We ran r²SCAN+rVV10 on the 119Sn Mössbauer parameters of Rb<sub>2</sub>Sc<sub>2</sub>SnS<sub>6</sub> (rubidium scandium tin sulfide) in C2/m and found that its isomer shift against CaSnO3 or SnO2 (Sn) is 1.04 mm/s, its quadrupole splitting (Sn) is 0.15 mm/s, its field gradient Vzz (Sn) is -1.75 ×10²¹ V/m² and its field gradient's asymmetry (Sn) is 0.45. We ran r2SCAN meta-GGA on the 119Sn Mössbauer spectrum of Ba3Pt3Sn in Cmcm and found that its isomer shift against CaSnO3 or SnO2 (Sn) is 1.81 mm/s, its quadrupole splitting (Sn) is 0.44 mm/s, its field gradient Vzz (Sn) is -4.91 ×10²¹ V/m² and its field gradient's asymmetry (Sn) is 0.67. When the 119Sn Mössbauer spectrum of CaMgPd4Sn2 in R-3m is calculated with r2SCAN meta-GGA, the isomer shift against CaSnO3 or SnO2 (Sn) is 1.59 mm/s, the quadrupole splitting (Sn) is -0.61 mm/s, the field gradient Vzz (Sn) is 7.34 ×10²¹ V/m² and the field gradient's asymmetry (Sn) is 0.00. When the 119Sn Mössbauer parameters of CrRhSnO<sub>6</sub> (chromium rhodium tin oxide) in P4<sub>2</sub>nm is calculated with r2SCAN meta-GGA, the isomer shift against CaSnO3 or SnO2 (Sn) is 0.20 mm/s, the quadrupole splitting (Sn) is -0.60 mm/s, the field gradient Vzz (Sn) is 7.19 ×10²¹ V/m² and the field gradient's asymmetry (Sn) is 0.11. When the 119Sn Mössbauer parameters of intermetallic Zr<sub>2</sub>Cu<sub>2</sub>Sn in P4/mbm is calculated with r2SCAN meta-GGA, the isomer shift against CaSnO3 or SnO2 (Sn) is 1.45 mm/s, the quadrupole splitting (Sn) is -0.16 mm/s, the field gradient Vzz (Sn) is 1.95 ×10²¹ V/m² and the field gradient's asymmetry (Sn) is 0.00. When the 119Sn Mössbauer parameters of Cu<sub>2</sub>CdSnTe<sub>3</sub>Se in Cm is calculated with r²SCAN+rVV10, the isomer shift against CaSnO3 or SnO2 (Sn) is 2.03 mm/s, the quadrupole splitting (Sn) is -0.21 mm/s, the field gradient Vzz (Sn) is 2.47 ×10²¹ V/m² and the field gradient's asymmetry (Sn) is 0.23. We ran r2SCAN meta-GGA on the 119Sn Mössbauer parameters of intermetallic Pt<sub>6</sub>GaSn in P4/mmm and found that its isomer shift against CaSnO3 or SnO2 (Sn) is 1.47 mm/s, its quadrupole splitting (Sn) is -0.15 mm/s, its field gradient Vzz (Sn) is 1.83 ×10²¹ V/m² and its field gradient's asymmetry (Sn) is 0.00. When the 119Sn Mössbauer parameters of Sc<sub>10</sub>Sn<sub>3</sub>Sb<sub>3</sub> (scandium tin antimonide) in P-62m is calculated with r2SCAN meta-GGA, the isomer shift against CaSnO3 or SnO2 (Sn) is 1.78 mm/s, the quadrupole splitting (Sn) is -0.94 mm/s, the field gradient Vzz (Sn) is 11.1 ×10²¹ V/m² and the field gradient's asymmetry (Sn) is 0.31. When the 119Sn Mössbauer parameters of Ba<sub>3</sub>Ga<sub>2</sub>SnSi (barium gallium tin silicide) in Imm2 is calculated with r2SCAN meta-GGA, the isomer shift against CaSnO3 or SnO2 (Sn) is 1.90 mm/s, the quadrupole splitting (Sn) is 0.76 mm/s, the field gradient Vzz (Sn) is -8.31 ×10²¹ V/m² and the field gradient's asymmetry (Sn) is 0.80. When the 119Sn Mössbauer parameters of intermetallic RhPt<sub>6</sub>Sn in P4/mmm is calculated with r2SCAN meta-GGA, the isomer shift against CaSnO3 or SnO2 (Sn) is 1.19 mm/s, the quadrupole splitting (Sn) is 0.11 mm/s, the field gradient Vzz (Sn) is -1.32 ×10²¹ V/m² and the field gradient's asymmetry (Sn) is 0.00. We ran r2SCAN meta-GGA on the 119Sn Mössbauer parameters of Mg<sub>4</sub>Ir<sub>2</sub>SnGe (magnesium iridium tin germanide) in P-6m2 and found that its isomer shift against CaSnO3 or SnO2 (Sn) is 1.60 mm/s, its quadrupole splitting (Sn) is -2.55 mm/s, its field gradient Vzz (Sn) is 30.8 ×10²¹ V/m² and its field gradient's asymmetry (Sn) is 0.00. When the 119Sn Mössbauer parameters of intermetallic Mg<sub>3</sub>In<sub>4</sub>Sn<sub>2</sub> in C2/c is calculated with r2SCAN meta-GGA, the isomer shift against CaSnO3 or SnO2 (Sn) is 2.57 mm/s, the quadrupole splitting (Sn) is 0.41 mm/s, the field gradient Vzz (Sn) is -4.45 ×10²¹ V/m² and the field gradient's asymmetry (Sn) is 0.88.